[r²SCAN+D3(BJ)] YBi₃S₄Se₂ in Pm: electron band mass = 0.31 m0